Simulation summary

Calculations on CsCrF6 (#166) with r²SCAN+U yield a site-resolved magnetic moment (Cr) of 0.87 Bohr magnetons.
Calculations on K2CuTaS4 (#70) with r²SCAN+rVV10 yield a SOC-corrected cohesive energy of 4.50 eV atom⁻¹.
Calculations on CsBiCo2Cl8 (R-3) with r²SCAN+U+rVV10 yield an electron effective mass in the ab plane of 9.0 m₀.
Calculations on Ba2LaAg3O6 (#123) with r²SCAN yield a CIELAB lightness L* of 37, a CIE 1976 a* coordinate of 8, a CIELAB b* of -12 and a C*ab of 14.
Calculations on BaSrAu (#156) with r²SCAN+rVV10 yield an imaginary dielectric function ε2 (interband only) at 0.5 eV of 23, an imaginary dielectric function ε2 (interband only) at 0.75 eV of 26, an imaginary dielectric function ε2 (interband only) at 1 eV of 30, an imaginary dielectric function ε2 (interband only) at 1.25 eV of 21, an imaginary dielectric function ε2 (interband only) at 1.5 eV of 21 and an imaginary dielectric function ε2 (interband only) at 2 eV of 7.3.
With r²SCAN+rVV10 shifted to the HSE06 gap, we obtain for MgPu2Br6 (C2/m) a calculated offset of the absorption onset above the band gap of 0.02 eV, a threshold energy for direct absorption of 10 per micrometer of 1.29 eV, a linear absorption coefficient (direct transitions, 589 nm) of 15 per μm and a maximum theoretical PV efficiency for a 0.5-micrometer-thick absorber (direct absorption only) of 32.2 %.
Calculations on Mg3Pt2In (#65) with r²SCAN yield a platinum 5d density of states at the Fermi energy per eV per platinum atom of 0.20, an indium 5s density of states at the Fermi energy per eV per indium atom of 0.079 and an indium 5p density of states at the Fermi energy per eV per indium atom of 0.54.
Calculations on BaV2TeO8 (P21/c) with r²SCAN yield a K0 of 41 GPa.
With r²SCAN+U, we obtain for MgCr2O6 (Amm2) an n-type DOS effective mass of 3.2 m₀, a conduction-band effective DOS at 300 K of 1.4e+20 cm^-3, an energy separation to the next conduction band of the same spin of 0.31 eV, an energy of the opposite-spin conduction band minimum above the CBM of 0.57 eV, an effective mass of a hole (m*h) of 8.9 m₀ and a m*_DOS,h of 12 m₀.
Calculations on LaRhIrP2 (#129) with r²SCAN yield a plasma frequency of 3.20 eV, a vF,rms of 3.84 ×10⁵ m/s, a ρ0 × λ of 19.8 ×10⁻¹⁶ Ω m², a ħω_p,min of 2.27 eV, a plasma frequency along the direction where it is highest of 3.58 eV and a figure of merit ρλ along the optimal transport axis of 16.2 ×10⁻¹⁶ Ω m².
With r²SCAN, we obtain for Mn2RuRh9 (#123) a plasma frequency of 4.66 eV, a vF,rms of 3.39 ×10⁵ m/s, a ρ0 × λ of 8.30 ×10⁻¹⁶ Ω m², a ħω_p,min of 3.34 eV, a plasma frequency along the direction where it is highest of 5.19 eV and a figure of merit ρλ along the optimal transport axis of 6.80 ×10⁻¹⁶ Ω m².
With r²SCAN, we obtain for Co2PtSn4 (#166) an average Bader charge of Co of -0.37 e, an average Bader charge of Pt of -1.07 e and an average Bader charge of Sn of 0.45 e.
With r²SCAN+U+rVV10, we obtain for RbRhVCl6 (#149) a nearest-neighbour Rh–Cl distance of 2.36 Å, a nearest-neighbour V–Cl distance of 2.47 Å and a nearest-neighbour Rb–Cl distance of 3.23 Å.
Calculations on MoCrSi4 (#123) with r²SCAN yield an average Bader charge of Mo of 0.12 e, an average Bader charge of Cr of 0.41 e and an average Bader charge of Si of -0.13 e.
Calculations on CaMg2AgAu4 (R-3m) with r²SCAN yield a mean Bader basin volume V_Bader of Ca of 13.3 Å3, a mean Bader basin volume V_Bader of Mg of 6.3 Å3, a mean Bader basin volume V_Bader of Ag of 17.1 Å3 and a mean Bader basin volume V_Bader of Au of 28.7 Å3.
With r²SCAN, we obtain for Na3Li2TcO6 (#12) an electron effective mass along b of 2.0 m₀, an effective mass of electrons at an angle of 2° to the crystallographic a axis of 2.0 m₀ and an electron m* at 2° relative to the a–b plane normal of 2.7 m₀.